ZrNb2Mo2, film, in (001) orientation,, about 9 Å thick (on the ordered crystal's own axes), with W for the outermost Mo by r2SCAN -> mean density of states in a window of roughly ±0.2 eV centred on EF 1.093 states/eV per atom
MgRhCuSn in F-43m, cubic by r2SCAN+SOC -> mean density of states in a window of roughly ±0.2 eV centred on EF 0.387 states/eV per atom, Fermi-surface average of vF 8.319 10⁵ m/s
Ir2PdGa3 in P4/mmm, tetragonal, (110) surface plane, 10.3 Å film by v2-sregTM -> mean density of states in a window of roughly ±0.2 eV centred on EF 0.391 states/eV per atom
HfAu5 in C2/m, monoclinic, (100) surface plane, 17.6 Å film by BLYP (remark: doubtful) -> mean density of states in a window of roughly ±0.2 eV centred on EF 0.418 states/eV per atom
SrMg6La5 in Immm, orthorhombic, (100) surface plane, 8.3 Å film by r2SCAN -> mean density of states in a window of roughly ±0.2 eV centred on EF 1.052 states/eV per atom
CrIrNi in P2_1/m, monoclinic, (010) surface plane, 8.3 Å film by PBEsol -> mean density of states in a window of roughly ±0.2 eV centred on EF 1.006 states/eV per atom
NaCrF6 in Fm-3m, cubic, (001) surface plane, 8.1 Å film by PBEsol -> mean density of states in a window of roughly ±0.2 eV centred on EF 0.980 states/eV per atom, spin polarization near the Fermi level 100 %, largest local magnetic moment (spin contribution) 0.849 μB
AuCu3 in Pmmm by HSE06 -> mean density of states in a window of roughly ±0.2 eV centred on EF 0.229 states/eV per atom, Fermi-surface average of vF 11.81 10⁵ m/s